Simulation summary

gaseous IrCp(CNMe)⁻, doublet, anion of: (cyclopentadienyl)(methyl isocyanide)iridium by ωB97X-D3(BJ) => shortest center-to-ligand Ir-C distance 1.806 Å, longest center-to-ligand Ir–C distance 2.305 Å, C–Ir–Cp(centroid) angle 156 °
hydroxylated monoclinic HfO2(-111) surface with terminal and bridging OH densities of 2.3 and 2.3 nm⁻², respectively, reaction O-H* + TiCl4 → O-TiCl3* + HCl (first ligand exchange), 1.31 nm² cell by r²SCAN+rVV10 => ZPE correction to the activation barrier, relative to the adsorbed state -0.10 eV, ZPE(TS) − ZPE(separated reactants) -0.07 eV, ΔZPE_ads before reaction 0.03 eV, ZPE correction to the reaction energy, separated reactants → separated products -0.10 eV